Computed values

Crystal & System & Theory & Slab HOMO energy vs. vacuum before the reaction step [eV] & Slab LUMO energy vs. vacuum before the reaction step [eV] & Position of the slab's highest occupied electronic level after the step and loss of any gaseous product (vacuum level set to zero) [eV] & Lowest unoccupied eigenvalue of the reacted slab, referenced to the vacuum level, with no gas-phase products present [eV] \\
\hline
α-cristobalite SiO2(101) with 4.9 single silanols per nm² & etch step (*O)GeF3 + H2O(g) → *OH + GeF3(OH)(g) (H2O breaking the last Ge-O back bond; once the site has reacted with 2 HF; Ge in place of the reacting Si atom; the site also has a dative bond to *OH), 1.63 nm² cell & r2SCAN+rVV10 & -8.01 & -2.61 & -8.13 & -1.62 \\